Simulation summary

## calcite-type VBO₃ (R-3c, no. 167)
r2SCAN+U results
theoretical energy gap: 1.1 eV

## RuMgAc₂O₆ (Fm-3m, no. 225)
HSE06 results
theoretical energy gap: 1.6 eV

## La3CuO6 (P2/m)
GW (G0W0 from r2SCAN) results
theoretical energy gap: 2.5 eV

## WBaN₃ (P1, no. 1)
HSE06 results
theoretical energy gap: 1.8 eV

## LuBiO4 (P2/c)
HSE06 results
theoretical energy gap: 2.0 eV

## InLiSe₂ (R-3m, no. 166)
r2SCAN results
theoretical energy gap: 1.3 eV
lab value: InLiSe2 (orthorhombic, Pna21): band gap 2.86 eV (direct)

## Tl₄RbCl₅ (Immm, no. 71)
HSE06 results
theoretical energy gap: 3.5 eV

## Ti₂Se₃ (C2/c, no. 15)
HSE06 results
theoretical energy gap: 0.9 eV

## UCe₂Ba₃N₆ (C2/m, no. 12)
HSE06 results
theoretical energy gap: 0.0 eV

## C₁₈H₃₄MnN₄O₁₄ (P-1, no. 2)
HSE06 results
theoretical energy gap: 3.5 eV

## In₂ScKBr₆ (R-3, no. 148)
HSE06 results
theoretical energy gap: 3.6 eV

## Cr₄SbSe₈ (R-3m, no. 166)
r2SCAN results
theoretical energy gap: 0.0 eV